Simulation summary

polar orthorhombic (Pca21) ZrO2 with Y on 12.5% of the cation sites and compensating vacancies on 3.12% of the O sites, with the dopants filling adjacent cation planes in turn, normal to the polar phase's c axis, stress-free, Zr28Y4O62 cell; r2SCAN+rVV10 (remark: not checked against measurements; the polar phase is strongly distorted); Hill bulk modulus: 203 GPa; Hill shear modulus: 85 GPa
Pca2_1 Hf$_{0.5}$Zr$_{0.5}$O$_2$:(La,Sc) with 3.12% La and 3.12% Sc on the cation sublattice and 1.56% charge-compensating V_O on the O sublattice, zero stress, one Hf$_{15}$Zr$_{15}$LaScO$_{63}$ special quasirandom structure (SQS); r2SCAN+rVV10 (remark: not checked against measurements); Hill bulk modulus: 209 GPa; Hill shear modulus: 107 GPa
polar Pca2₁ phase of Hf$_{0.5}$Zr$_{0.5}$O$_2$ with 12.5 cat.% Sc and 12.5 cat.% Ta, zero stress, one Hf$_{12}$Zr$_{12}$Sc$_4$Ta$_4$O$_{64}$ special quasirandom structure (SQS); r2SCAN+rVV10 (remark: not checked against measurements); Hill bulk modulus: 210 GPa; Hill shear modulus: 113 GPa
monoclinic (P21/c) Hf0.5Zr0.5O2 with S on 6.25% of the anion sites, zero stress, one Hf$_{16}$Zr$_{16}$O$_{60}$S$_4$ special quasirandom structure (SQS); r2SCAN+rVV10 (remark: not checked against measurements); Hill bulk modulus: 184 GPa; Hill shear modulus: 93 GPa
ZrO$_2$:Ca,Ta (3.12 and 6.25 cat%, respectively) in the monoclinic P21/c phase, zero stress, one Zr$_{29}$Ta$_2$CaO$_{64}$ special quasirandom structure (SQS); r2SCAN+rVV10 (remark: not checked against measurements); Hill bulk modulus: 166 GPa; Hill shear modulus: 92 GPa
monoclinic (P21/c) HfO2 with N on 1.56% of the anion sites and F on 1.56% of the anion sites, stress-free, Hf32O62NF cell; r2SCAN+rVV10 (remark: not checked against measurements); Hill bulk modulus: 199 GPa; Hill shear modulus: 104 GPa
monoclinic Hf$_{0.5}$Zr$_{0.5}$O$_2$ (P21/c) missing 3.12% of its O atoms, with the resulting vacancies uncompensated, zero stress, one Hf$_{16}$Zr$_{16}$O$_{62}$ special quasirandom structure (SQS); r2SCAN+rVV10 (remark: not checked against measurements); Hill bulk modulus: 169 GPa; Hill shear modulus: 96 GPa
polar orthorhombic (Pca21) ZrO2 with Sc on 3.12% of the cation sites and F on 1.56% of the anion sites, stress-free, one quasi-random Zr31ScO63F cell; hybrid DFT (HSE06) (remark: not checked against measurements); Hill bulk modulus: 207 GPa; Hill shear modulus: 108 GPa
P21/c-phase Hf$_{0.5}$Zr$_{0.5}$O$_2$ doped with germanium (6.25% of cations) and containing uncompensated oxygen vacancies (3.12% of oxygen sites), zero stress, one Hf$_{15}$Zr$_{15}$Ge$_2$O$_{62}$ special quasirandom structure (SQS); r2SCAN+rVV10 (remark: not checked against measurements); Hill bulk modulus: 180 GPa; Hill shear modulus: 89 GPa
polar orthorhombic (Pca21) HfO2 with Lu on 3.12% of the cation sites and Nb on 3.12% of the cation sites, stress-free, one quasi-random Hf30LuNbO64 cell; DFT (r2SCAN) (remark: not checked against measurements); Hill bulk modulus: 217 GPa; Hill shear modulus: 116 GPa
polar orthorhombic (Pca21) Hf0.5Zr0.5O2 with Y on 12.5% of the cation sites, Ti on 6.25% of the cation sites and compensating vacancies on 3.12% of the O sites, stress-free, one quasi-random Hf13Zr13Y4Ti2O62 cell; DFT-LDA (remark: not checked against measurements; the polar phase is strongly distorted); Hill bulk modulus: 218 GPa; Hill shear modulus: 89 GPa
polar o-Hf$_{0.5}$Zr$_{0.5}$O$_2$ with 18.8% of the cations replaced by Y and 4.69% of the O sites left vacant as compensation, zero stress, one Hf$_{13}$Zr$_{13}$Y$_6$O$_{61}$ special quasirandom structure (SQS); r2SCAN+rVV10 (remark: not checked against measurements; the polar phase is strongly distorted; a more distorted form of the stress-free polar phase is lower); Hill bulk modulus: 204 GPa; Hill shear modulus: 90 GPa
polar orthorhombic (Pca21) ZrO2 with Sn on 3.12% of the cation sites, stress-free, one quasi-random Zr31SnO64 cell; DFT (r2SCAN) (remark: not checked against measurements); Hill bulk modulus: 193 GPa; Hill shear modulus: 104 GPa
charge-compensated Cr-doped tetragonal HfO$_2$ (P42/nmc) with Cr on 12.5% of cation sites and vacancies on 3.12% of O sites, zero stress, one Hf$_{28}$Cr$_4$O$_{62}$ special quasirandom structure (SQS); r2SCAN+rVV10 (remark: not checked against measurements; the tetragonal cell is distorted, and is tetragonal only on average); Hill bulk modulus: 214 GPa; Hill shear modulus: 90 GPa
polar o-ZrO$_2$ with 12.5% of the cations replaced by In and 3.12% of the O sites left vacant as compensation, zero stress, one Zr$_{28}$In$_4$O$_{62}$ special quasirandom structure (SQS); DFT (r2SCAN) (remark: not checked against measurements); Hill bulk modulus: 188 GPa; Hill shear modulus: 86 GPa
Pca2_1 ZrO$_2$:(Al,Gd) with 3.12% Al and 3.12% Gd on the cation sublattice and 1.56% charge-compensating V_O on the O sublattice, zero stress, one Zr$_{30}$AlGdO$_{63}$ special quasirandom structure (SQS); hybrid DFT (HSE06) (remark: not checked against measurements); Hill bulk modulus: 192 GPa; Hill shear modulus: 94 GPa